Calculations on the hydrogen interstitial (H_i) in the vicinity of the SiO2–4H-SiC(1-100) interface (5.6 Å into the amorphous SiO2 from interface 2, bonded to 1 O at charge +1, bonded to 1 Si at charge -1) with DFT-HSE06 (remark: one site in one model; this method missed its lab check) yield a +1/-1 trap level above the valence band edge of 4H-SiC of 2.21 eV, an E_C − E(+1/-1) for 4H-SiC of 0.92 eV, an E(+1/-1) − E_V, with E_V of amorphous SiO2 of 4.56 eV and an E_C − E_t (+1/-1, a-SiO2) of 2.91 eV. With DFT-r2SCAN, we obtain for an O vacancy near the Al2O3/4H-SiC(0001) interface (5.4 Å into the amorphous Al2O3 from interface 1, the Si face, (0001), of 4H-SiC against Al2O3, at a site bonded to 3 Al) (remark: one site in one model; a metastable level in HSE06; includes a wider rearrangement of the stack; a lower structure may be missing; the same calculation in HSE06 missed its lab check) a +2/+1 trap level above the valence band edge of 4H-SiC of 0.07 eV.